Calculations on aniline adsorbed on α-cristobalite SiO2(101) with 4.9 Si-H per nm² (1.63 nm² cell, gas at 10 Pa) with transition-state theory on rev-vdW-DF2//r2SCAN+rVV10 (remark: not checked against measurements) yield a log10 θ_eq of the intact molecule at 250 °C, neglecting reactions of -9.2.